First-principles data

* aqueous PO(OH)2-OSi(OH)3 + HF reaction (P–O cleavage, cluster model of phosphosilicate glass), 3 additional explicit water molecules, 1 M etchant, associative mechanism: ωB97M-V/SMD//B3LYP-D4 (remark: this method missed its lab check; the change with temperature is unreliable) Gibbs energy barrier at 80 °C (largest rise from the reactants or any minimum reached first) 116.1 kJ/mol, log10 of the Eyring rate per bond in s⁻¹ (80 °C, 1 mol/L of etchant) -4.3
* Ge-Ge bond cleavage in GeH2(GeH3)-GeH3 (a cluster model of germanium) by NH2O⁻ in aqueous solution, explicit solvation by 3 extra waters, 1 molar etchant, direct channel, not via an adduct: ωB97M-V/SMD//B3LYP-D4 (remark: this method missed its lab check; the change with temperature is unreliable; ωB97M-V's barriers for Ge and SiGe are far above those from measured etch rates) Gibbs energy barrier at 80 °C (largest rise from the reactants or any minimum reached first) 125.8 kJ/mol, log10 of the Eyring rate per bond in s⁻¹ (80 °C, 1 mol/L of etchant) -5.7
* the aqueous cleavage of the Si-Cl bond of Si(SiH3)3-Cl (a cluster model of silicon after a halogen's etch) by HO2⁻ (keeping its O-O bond), 3 further explicit waters, etchant at 1 mol/L, associative path: ωB97M-V/SMD//B3LYP-D4 (remark: this method missed its lab check; the change with temperature is unreliable; rough, as its top isn't a saddle) Gibbs energy barrier at 80 °C (largest rise from the reactants or any minimum reached first) 48.7 kJ/mol, log10 of the Eyring rate per bond in s⁻¹ (80 °C, 1 mol/L of etchant) 5.7
* aqueous cleavage of the Si-O bond of SiF3-OSi(CH3)3 (a cluster model of a silylated oxide or low-k film) by H3PO4, 3 additional explicit water molecules, 1 M etchant, associative mechanism: ωB97M-V/SMD//B3LYP-D4 (remark: this method missed its lab check; the change with temperature is unreliable) Gibbs energy barrier at 80 °C (largest rise from the reactants or any minimum reached first) 68.7 kJ/mol, log10 of the Eyring rate per bond in s⁻¹ (80 °C, 1 mol/L of etchant) 2.7, Gibbs energy barrier at 160 °C (largest rise from the reactants or any minimum reached first) 87.1 kJ/mol, log10 of the Eyring rate per bond in s⁻¹ (160 °C, 1 mol/L of etchant) 2.4
* aqueous cleavage of the Si-N bond of SiH(NH2)2-NHSiH3 (a cluster model of hydrogen-rich nitride or polysilazane) by F⁻, 3 additional explicit water molecules, 1 M etchant, associative mechanism: ωB97M-V/SMD//B3LYP-D4 (remark: this method missed its lab check; the change with temperature is unreliable; ωB97M-V's Si-N barriers are far below those from measured etch rates) Gibbs energy barrier at 80 °C (largest rise from the reactants or any minimum reached first) 79.8 kJ/mol, log10 of the Eyring rate per bond in s⁻¹ (80 °C, 1 mol/L of etchant) 1.1
* breaking of the Si-O bond in a cluster model of SiO2, Si(OH)2F-OSiH3, on reaction with HF in the aqueous phase, 3 additional explicit water molecules, 1 M etchant, associative mechanism: ωB97M-V/SMD//B3LYP-D4 (remark: this method missed its lab check; the change with temperature is unreliable) Gibbs energy barrier at 80 °C (largest rise from the reactants or any minimum reached first) 51.7 kJ/mol, log10 of the Eyring rate per bond in s⁻¹ (80 °C, 1 mol/L of etchant) 5.2
* aqueous-phase hydrolysis of the Al-Sb linkage by H3O⁺ in the Al(OH)2(H2O)-SbH2 cluster representing AlSb, with 3 extra water molecules treated explicitly, 1 mol L⁻¹ etchant, via hydrolysis: ωB97M-V/SMD//B3LYP-D4 (remark: this method missed its lab check; the change with temperature is unreliable; the metal has fewer neighbors than in many solids, so may react far more easily than its film; the metal may hold too few waters; ωB97M-V's barriers on metals are below measured ones) Gibbs energy barrier at 80 °C (largest rise from the reactants or any minimum reached first) 37.4 kJ/mol, log10 of the Eyring rate per bond in s⁻¹ (80 °C, 1 mol/L of etchant) 7.3, Gibbs energy barrier at 160 °C (largest rise from the reactants or any minimum reached first) 55.5 kJ/mol, log10 of the Eyring rate per bond in s⁻¹ (160 °C, 1 mol/L of etchant) 6.3
* wet-etch step in which aqueous H3O⁺ breaks the Si-Cl bond of SiH(SiH3)2-Cl (a model cluster for silicon previously etched with a halogen) by acid hydrolysis, explicit solvation by 3 extra waters, 1 molar etchant, direct channel, not via an adduct: ωB97M-V/SMD//B3LYP-D4 (remark: this method missed its lab check; the change with temperature is unreliable; probably too high, as the hydronium must stay beside the bond) Gibbs energy barrier at 80 °C (largest rise from the reactants or any minimum reached first) 110.5 kJ/mol, log10 of the Eyring rate per bond in s⁻¹ (80 °C, 1 mol/L of etchant) -3.5, Gibbs energy barrier at 160 °C (largest rise from the reactants or any minimum reached first) 126.6 kJ/mol, log10 of the Eyring rate per bond in s⁻¹ (160 °C, 1 mol/L of etchant) -2.3
* aqueous cleavage of the Si-O bond of Si(OSiH3)2(CH3)-OSiH3 (a cluster model of a low-k organosilicate) by water (helped by NH4⁺), 3 additional explicit water molecules, 1 M etchant, associative mechanism: ωB97M-V/SMD//B3LYP-D4 (remark: this method missed its lab check; the change with temperature is unreliable) Gibbs energy barrier at 80 °C (largest rise from the reactants or any minimum reached first) 133.6 kJ/mol, log10 of the Eyring rate per bond in s⁻¹ (80 °C, 1 mol/L of etchant) -6.9
* H3O⁺-mediated Si–N hydrolysis in the SiN_x cluster model SiF3-NHSiH3 in aqueous acid, 3 additional explicit water molecules, 1 M etchant, associative mechanism: ωB97M-V/SMD//B3LYP-D4 (remark: this method missed its lab check; the change with temperature is unreliable; probably too high, as the hydronium must stay beside the bond; ωB97M-V's Si-N barriers are far below those from measured etch rates) Gibbs energy barrier at 80 °C (largest rise from the reactants or any minimum reached first) 64.6 kJ/mol, log10 of the Eyring rate per bond in s⁻¹ (80 °C, 1 mol/L of etchant) 3.3, Gibbs energy barrier at 160 °C (largest rise from the reactants or any minimum reached first) 81.3 kJ/mol, log10 of the Eyring rate per bond in s⁻¹ (160 °C, 1 mol/L of etchant) 3.1
* wet-etch step in which HF and H3O⁺ in water jointly break the Si-O bond of the SiO2 cluster model Si(OH)3-OSi(OH)3, associative route in 1 M pre-associated etchant with 3 extra explicit solvent waters: ωB97M-V/SMD//B3LYP-D4 (remark: this method missed its lab check; the change with temperature is unreliable) Gibbs energy barrier at 80 °C (largest rise from the reactants or any minimum reached first) 70.4 kJ/mol, log10 of the Eyring rate per bond in s⁻¹ (80 °C, 1 mol/L of preassociated etchant) 2.5
* aqueous cleavage of the Si-H bond of Si(OSiH3)3-H (a cluster model of silicon's native oxide) by water (helped by ethylenediamine), 3 additional explicit water molecules, 1 M etchant, associative mechanism: ωB97M-V/SMD//B3LYP-D4 (remark: this method missed its lab check; the change with temperature is unreliable) Gibbs energy barrier at 80 °C (largest rise from the reactants or any minimum reached first) 80.0 kJ/mol, log10 of the Eyring rate per bond in s⁻¹ (80 °C, 1 mol/L of etchant) 1.0